First-principles data

With LDA, we obtain for Se-site Bi in PbB2Se4 (space group I422, tetragonal) (1 in 16) (remark: doubtful: it includes the strain energy of another functional's geometry) a substitution energy of 2.5 eV.
Calculations on Ge-site Al (site 6 of 6) in Ge11C (space group C2, monoclinic) (1 in 22) with PBEsol yield a substitution energy of -0.1 eV.
With rVV10, we obtain for Si-site Pd in β-MoSi2 (space group P6_222, hexagonal) (1 in 18) (remark: doubtful: it includes the strain energy of another functional's geometry) a substitution energy of 0.7 eV.
Calculations on Ga-site Si (site 4 of 7) in AlGa7N6As2 (space group P3m1, trigonal) (1 in 21) with PBEsol yield a substitution energy of 0.3 eV.
Calculations on As substituting for S in Li2PbSnS2Se2 (space group C2) (1 in 8) with MS0 (remark: doubtful: it includes the strain energy of another functional's geometry) yield a substitution energy of 2.2 eV.
Calculations on O-site S (site 1 of 2) in ScGe2TaO8 (space group I-4m2, tetragonal) (1 in 32) with WC (remark: doubtful: it includes the strain energy of another functional's geometry) yield a substitution energy of 4.1 eV.
With r2SCAN+rVV10, we obtain for B substituting for Si (site 2 of 8) in SnGe2Si4 (space group C2) (1 in 16) a substitution energy of 1.0 eV.
Calculations on Ge substituting for Si (6-fold site) in Zr2Ni12Si7 (space group P-3) (1 in 14) with r2SCAN+SOC (remark: doubtful: it includes the strain energy of another functional's geometry) yield a substitution energy of 0.4 eV.